ordered K₀.₅Na₀.₅TaO₃ (#225), Ba substitutional on K, 1 in every 4 substituted by SevenNet-l3i5 (machine-learned potential) => energy of substitution -1.68 eV